rev-vdW-DF2 predicts that CH3O adsorbed on Rh(100) (supercell area of 1.16 nm²) has a work function of the adsorbate-covered surface at 6.0 per nm² of 3.92 eV, an average net Bader charge on each adsorbate at 6.0 nm^-2 of -0.45 e, a work function of the adsorbate-covered surface at 6.9 per nm² of 3.86 eV, an average net Bader charge on each adsorbate at 6.9 nm^-2 of -0.45 e, a work function of the adsorbate-covered surface at 7.7 per nm² of 3.70 eV and an average net Bader charge on each adsorbate at 7.7 nm^-2 of -0.45 e.
r2SCAN ΔSCF on r2SCAN+rVV10 geometries gives a Si atom (in C4H12NSi; bonded to 2 H and N, and to Ge of the surface) of the adsorbed product of the step SiH2(NEt2)2 → SiH2(NEt2)* + NEt2* on bare Ge(100) slab with p(2×2) dimer buckling (coverage 0.78 × 10¹⁴ cm⁻²) (remark: not checked against measurements; the product may have lower forms) a ΔBE Si 2p3/2 vs. isolated SiH2(NEt2)2 molecule (Si bonded to 2 H and 2 N) of -1.18 eV, an initial-state part of the Si 2p3/2 shift (relative to Si bonded to 2 H and 2 N in gaseous SiH2(NEt2)2) of 0.90 eV and a final-state (screening) part of the Si 2p3/2 shift (relative to Si bonded to 2 H and 2 N in gaseous SiH2(NEt2)2) of -2.08 eV.
DFT-r2SCAN gives B_C with additional H in the near-interface region of SiO2/4H-SiC(11-20) (2.2 Å into the 4H-SiC from interface 1) (remark: one site in one model; includes a wider rearrangement of the stack; the passivant doesn't stay bonded at the defect; its depth differs with its charge; not checked against measurements) a binding energy of H relative to a free H atom (positive if bound), charge state +2 before and after binding of 2.35 eV.
r2SCAN on HSE06 geometries gives S on O's site next to interstitial Cu in monoclinic HfO2 (space group P21/c) (charge 0, spin 1/2, on the O site with 3 Hf at a mean 2.08 Å, about C1 symmetry, nucleus: O with 1 Cu at 1.98 Å and 3 Hf at 2.10 to 2.18 Å, 1.98 Å from the atom with the most spin) (remark: this charge is never the stable one) an eQV_zz/h at the ¹⁷O nucleus of -1.94 MHz and a Voronoi spin population of the atom of 0.061 electrons.
DFT-r2SCAN predicts that a Si dangling bond (backed by three Si, a centre of the Pb family) near the interface of HfO2 over a SiO2 interfacial layer on Si(110) (0.8 Å into the Si from interface 4, the lower (110) face of Si against SiO2, total charge 0, reaction: Si• + H2 → Si-H + H) (remark: one path at one site in one model; the released atom ends up bonded, not free; the same calculation in HSE06 missed its lab check) has a barrier for the forward reaction of 0.55 eV, an ETS − EFS of 0.57 eV and a reaction energy of -0.03 eV.
PBEsol + a Boltzmann size-effect model gives tetragonal molybdenum monoboride (grain-boundary-free, perfectly rough surfaces (p = 0), orientationally averaged) (remark: not checked against measurements; its bulk resistivity comes from a calculation that missed its lab check) a film resistivity ρ at t = 5 nm, T = 295 K of 23.4 μΩ cm, a film resistivity ρ at t = 10 nm, T = 295 K of 18.3 μΩ cm, a film resistivity ρ at t = 20 nm, T = 295 K of 15.6 μΩ cm and a film resistivity ρ at t = 50 nm, T = 295 K of 14.1 μΩ cm.
DFT-r2SCAN gives an O atom (bonded to 1 Ga and 2 Zn; 3.59 Å from the defect) at an O vacancy holding two H (charge +2; as one H on metal and a hydroxyl; the missing O was bonded to 3 In and 1 Zn; nearest metals In at 2.2 Å, In at 2.4 Å, Zn at 2.5 Å, In at 3.1 Å and In at 3.2 Å) in amorphous In-Ga-Zn-O (In:Ga:Zn = 1:3:6) (remark: such values missed their lab check; a learned potential made the glass) a ¹⁷O quadrupolar coupling constant C_Q of 5.57 MHz and a ηQ of 0.24.
B2GP-PLYP-D3(BJ)//ωB97X-D3(BJ) gives gaseous Cu(hfac)2 (name: bis(hexafluoroacetylacetonato)copper) (remark: not checked against measurements; the double hybrid and the other functionals disagree) a vertical first electron affinity of 2.71 eV.
DFT-r2SCAN gives an O atom (bonded to 1 In, 1 Ga and 1 Zn; 3.72 Å from the defect) at an O vacancy holding one H (charge +1; as H on metal; the missing O was bonded to 1 In and 2 Ga; nearest metals Ga at 1.6 Å, Ga at 2.8 Å, In at 2.8 Å, In at 2.9 Å and Zn at 3.2 Å) in amorphous In-Ga-Zn-O (In:Ga:Zn = 1:2:1) (remark: such values missed their lab check; a learned potential made the glass) a ¹⁷O quadrupolar coupling constant C_Q of 4.85 MHz and a ηQ of 0.37.
PBEsol on r2SCAN geometries predicts that Ge migration by the vacancy mechanism in VN (space group P-6m2) (on V's site, paired with a vacancy of V) (remark: not checked against measurements; a structure wasn't relaxed in its final electronic state; activation energies built on it missed their lab check) has an Em in the (001) plane of 2.76 eV, an Em (3D), upper bound of 3.00 eV and a highest saddle-point energy for solute jumps, relative to the most stable solute–vacancy pair of 0.46 eV.
DFT-r2SCAN gives H_i–V_Ga in zincblende gallium monoarsenide (charge -2, C3v symmetry, local vibrational mode: the highest of 2, mainly a stretch of As-H) a 1D anharmonic fundamental frequency along this mode of 2049 cm^-1, an anharmonic wavenumber of the first overtone of 3975 cm^-1, an anharmonically corrected fundamental band position after H-to-D exchange of 1483 cm^-1, an anharmonicity-corrected H/D isotopic wavenumber ratio of 1.382 and a relative anharmonic shift from the harmonic wavenumber of -5.4 %.
harmonic transition-state theory on RPBE//rev-vdW-DF2 gives the conversion of adsorbed CH3CH2OH to adsorbed CH3CH2O plus adsorbed hydrogen on Ir(111) covered beforehand by 1.9 hfac per nm² (1.61 nm² cell, hfac: hexafluoroacetylacetonate) (remark: any barrier to entering the layer is left out) a log10 of the reactive uptake coefficient at 300 °C, excluding site blocking by the layer of -12.7.
ωB97X-D3(BJ) predicts that the product complex of the vapor-phase ligand redistribution ReF6 + AlCl3 → ReClF5 + AlCl2F (calculated as a doublet) has a Re–F distance (bond broken in the reaction) of 3.64 angstrom, a Mayer bond order of the Re–F bond broken in the reaction of 0.00, an Al–Cl distance (bond broken in the reaction) of 3.56 angstrom, a Mayer bond order of the Al–Cl bond broken in the reaction of 0.00, a Re–Cl distance (bond formed in the reaction) of 2.20 angstrom and a MBO(Re–Cl) for the bond formed during the reaction of 1.38.
r2SCAN ΔSCF gives an O atom (neighbours Zn at 2.03 Å (which has 5 O), In at 2.05 Å (6 O), In at 2.14 Å (4 O); 3.57 Å from the defect) at an O vacancy with one H 3.0 Å away (charge -1; as H on metal; the missing O was bonded to 1 In, 1 Ga and 1 Zn; the metals nearest to the vacant site are Zn at 1.6 Å, In at 2.0 Å, Ga at 2.5 Å, Zn at 3.1 Å and Zn at 3.5 Å) in amorphous InGaZnO4 generated with a cooling rate of 270 K/ps (remark: not checked against measurements; a learned potential made the glass; it may ionize in a larger cell; metals trap two of the electrons, and in HSE06 such forms are almost never as stable as charge +1; includes a lasting rearrangement of the glass; without the cell's charged background, about 0.2 eV higher per unit of positive charge) a ΔEB(O 1s) with respect to the pristine-film O average of -1.50 eV.
DFT-HSE06 predicts that Rh_i in sapphire (aluminum(III) oxide) (ground-state structure at each charge state q) (remark: not checked against measurements) has a (2+/+) thermodynamic transition level above the valence band edge of 3.94 eV, a dε(+2/+1)/dP, referenced to the VBM of 1 meV/GPa and a pressure dependence of the (+2/+1) level depth below EC, d(EC − ET)/dP of 50 meV/GPa.
HISS gives interstitial H near the interface of SiO2 on Si(001) under 1.5% biaxial tension (1.2 Å into the amorphous SiO2 from interface 1, bonded to 1 Si at charge +1, bonded to 1 H at charge -1, Fermi level at the VBM of Si, against H2 molecules) (remark: one site in one model; includes a wider rearrangement of the stack; not checked against measurements) an E^f (q = +1) of -0.28 eV.
r2SCAN+rVV10 gives HF-adsorbed hydroxylated β-Ga2O3(010) (5.8 HF/nm² on a surface with 5.8 terminal and 5.8 bridging OH/nm²) (1.37 nm² supercell) (remark: the starting surface has a lower form) a back-bond scission count per cell of 0.
DFT-HSE06 gives Y_Al–Ga_Al in wurtzite aluminium nitride (space group P63mc) (charge +1, spin 1/2, about C1 symmetry, nucleus: Y with 5 N at 2.14 to 2.85 Å, part of the defect, 2.2 Å from the atom with the most spin) (remark: the isotropic part lacks core polarization) an yttrium-89 principal hyperfine coupling closest to zero of -3.29 MHz, an intermediate-magnitude principal component of A(⁸⁹Y) of -3.77 MHz and a largest-magnitude principal value of the ⁸⁹Y hyperfine tensor of -43.7 MHz.
ωB97M-V//ωB97X-D3(BJ) gives the gas-phase dissociative ionization e⁻ + SnH3(NMe2) → SnH3 + NMe2⁺ (rearranged) + 2 e⁻ (remark: not checked against measurements) a thermochemical threshold at 0 K of 8.27 eV.
DFT-PBEsol gives a-Ru72W18N10 (melted and then quenched) (remark: a learned potential made the glass) a typical distance from each N atom to its closest N neighbor of 3.26 angstrom, a typical distance from N to its nearest W neighbor of 2.02 angstrom, a typical distance from N to its nearest Ru neighbor of 2.00 angstrom, a typical distance from each W atom to its closest W neighbor of 2.98 angstrom, a typical distance from W to its nearest Ru neighbor of 2.54 angstrom and a typical distance from each Ru atom to its closest Ru neighbor of 2.53 angstrom.
PBEsol on HSE06 geometries gives Si on Hf's site next to W on Hf's site in HfZrO4 (space group Pc) (polar orthorhombic phase, Hf and Zr in alternate (001) planes, charge 0, spin 1, about C1 symmetry, nucleus: Zr with 7 O at 2.06 to 2.26 Å, 3.35 Å from the atom with the most spin) (remark: hardly checked against measurements for such a metal; the isotropic part lacks core polarization) a ⁹¹Zr anisotropic hyperfine coupling constant b (A∥ = a + 2b) of 0.35 MHz.
RPBE//r2SCAN+rVV10 predicts that the reaction WCl4* → WCl3* + Cl* (further dissociation; following WCl5 → WCl4* + Cl*; the grafted W is bonded to four Co of the surface) on Co(0001) clean surface (0.84 nm² supercell) (remark: not checked against measurements) has an activation barrier of 0.20 eV and an Ea,rev (largest minimum-to-saddle rise) of 0.34 eV.
PBEsol ΔSCF on r2SCAN+rVV10 geometries predicts that a C atom (bonded to 3 H and C) of intact adsorbed MeCHO on monoclinic ZrO2(-111) hydroxylated to 4.5 bridged OH groups/nm² (coverage 0.75 × 10¹⁴ cm⁻²) (remark: its lab check passed, but had no case like this; a bond of the surface opens) has a C 1s core-level binding energy (CLBE, from the surface's pre-adsorption vacuum level, aligned to one measured peak) of 289.90 eV.
rev-vdW-DF2 gives cyclo[CH(SiCl)CHCHCHCH]* on Si-terminated HfSi(210) (b < c < a setting) a nearest-neighbour Cl_ads–Hf_surf distance of 2.60 angstrom, a shortest bond from adsorbate Si to surface Si of 2.35 angstrom, a nearest-neighbour Si_ads–Hf_surf distance of 2.59 angstrom, a nearest-neighbour C_ads–Hf_surf distance of 2.79 angstrom, a d(Cl–Si) in the adsorbate of 2.38 angstrom and a d(Si–C) in the adsorbate of 1.97 angstrom.
HSE06 on r2SCAN geometries gives a Ga atom (bonded to 4 O; 3.70 Å from the defect) at interstitial H (charge -1; as H on metal; nearest metals Zn at 1.6 Å, Zn at 1.7 Å, Zn at 2.5 Å, Zn at 3.0 Å and Ga at 3.0 Å) in amorphous GaZnO_x (Ga/Zn = 1/5) (remark: such values missed their lab check; a learned potential made the glass; usually not the lowest form at this charge; includes a lasting rearrangement of the glass) a ⁷¹Ga quadrupolar coupling constant C_Q of -13.2 MHz.
r2SCAN on r2SCAN+rVV10 geometries gives a surface O atom (bonded to H and Si, and to S of the adsorbate; donating an H bond to O; 0.2 Å below the adsorbate-free surface's top heavy atom) beside adsorbed atomic S on SiO2(0001) (α-quartz, 9.7 geminal silanols/nm²) (coverage 0.70 × 10¹⁴ cm⁻²) (remark: at best metastable, as a reacted form is lower) a Bader charge on O in the ground state of -1.38 e and a Bader charge on O in the core-hole state, including the charge of the hole of -0.84 e.
DFT-PBEsol predicts that perovskite-structured KNbO3 (R3m film in (110) orientation, strained 0% along both in-plane directions) (remark: not checked against measurements; one mode may be slightly unstable) has a frequency of the lowest optical mode at Γ in the 20-atom cell without LO-TO splitting of 110 cm^-1 and a Gamma-point frequency of the top optical branch (20-atom cell, nonanalytic term omitted) of 887 cm^-1.
r2SCAN-D4/SMD//B3LYP-D4 gives the aqueous Si(OH)F2-OSiH3 + H3PO4 reaction (Si–O cleavage, SiO2 cluster model) (4 additional explicit water molecules, 1 M etchant, associative mechanism) (remark: this method missed its lab check; the change with temperature is unreliable) a log₁₀(k_TST/s⁻¹) per bond (80 °C, [etchant] = 1 M) of 4.7 and a log₁₀(k_TST/s⁻¹) per bond (160 °C, [etchant] = 1 M) of 4.4.
harmonic transition-state theory on rev-vdW-DF2 gives H loss from Si3H8* to form SiH3SiH2SiH2* and H* on the Si-terminated (112) facet of tetragonal-phase WSi2 already carrying 9.6 Si adatoms per nm² (supercell area of 1.24 nm²) (remark: this method missed its lab check on clean surfaces' barriers; the surface itself rearranges) a log10(k_rev/s⁻¹) at 300 °C, per site at unit coverages of 2.1.
HSE06 on r2SCAN geometries predicts that an O atom (bonded to 2 Ga and 1 Zn; 2.76 Å from the defect) at an O vacancy (charge 0; the missing O was bonded to 3 Ga; nearest metals Ga at 1.5 Å, Ga at 1.6 Å, Ga at 2.2 Å, Ga at 3.1 Å and Zn at 3.5 Å) in amorphous GaZnO_x (Ga/Zn = 5/1) (remark: such values missed their lab check; a learned potential made the glass) has a ¹⁷O quadrupolar coupling constant C_Q of 5.37 MHz.
r2SCAN+rVV10//rev-vdW-DF2 gives the reaction Ru(cymene)(tmm)* → Ru(tmm)* + cymene* on Ru(0001) precovered with 5.0 H per nm² (1.59 nm² cell, cymene: p-cymene, tmm: trimethylenemethane) (remark: the same calculation in rev-vdW-DF2 missed its lab check on clean surfaces' barriers; the search may have missed a lower arrangement of the layer; the saddle is mainly another motion than the bond's breaking; the clean surface's value is doubtful) a change in transition-state energy from the clean surface, with both energies relative to the gas of 0.20 eV.
r2SCAN+rVV10 gives a Si dangling bond (backed by three O) near the interface of nitrided SiO2 on Si0.75Ge0.25(110) strained to Si (6.1 Å into the amorphous SiO2 from interface 1, total charge 0, reaction: Si• + HF → Si-F + H) (remark: one path at one site in one model; not checked against measurements) a ΔE(∞), reactants and products each at infinite separation of -1.10 eV.